Calculated properties

Formula	Space group	System	Method	Result
TaNi8	I4/mmm	Co substituting for Ni (next to 11 Ni and 1 Ta), 1 in 24	r²SCAN	lattice parameter a 7.531 angstrom; lattice parameter c 3.545 angstrom; average distance from the dopant site to its 12 nearest neighbors 2.496 angstrom; per-atom volume change ΔV/V_0 0.158 %
WP2 (tungsten diphosphide)	C2/m, No. 12	Cl_P (6-fold site), 1 in 24	r²SCAN	lattice parameter a 8.514 angstrom; lattice constant b 3.220 angstrom; lattice parameter c 7.449 angstrom; average distance from the dopant site to its 6 nearest neighbors 2.625 angstrom; per-atom volume change ΔV/V_0 1.128 %
Ca4RhPd3	P4/mmm, No. 123	-	r²SCAN	lattice parameter a 4.903 angstrom; lattice parameter c 6.969 angstrom
L12 TiPt3	-	Y_Ti, 1 in 8	r²SCAN	lattice parameter a 3.943 angstrom; average distance from the dopant site to its 12 nearest neighbors 2.866 angstrom; per-atom volume change ΔV/V_0 1.698 %